DFT results

| compound | symmetry | case | functional | result |
|---|---|---|---|---|
| SrMnSi | P4/nmm | - | PBEsol+DMFT | largest lasting magnetic moment of any d shell in the paramagnetic regime 2.112 Bohr magnetons; maximum instantaneous local moment of a d shell 2.709 Bohr magnetons |
| cubic BaFeO3 | Pm-3m | -1.2% uniaxial strain along [111] | r2SCAN | average DOS within approximately ±0.2 eV of the Fermi level 0.132 states/eV per atom; near-E_F spin polarization 66.02 %; largest on-site spin moment 3.446 Bohr magnetons; elastic strain energy 1.758 meV per atom; tension-positive uniaxial stress -3.549 GPa |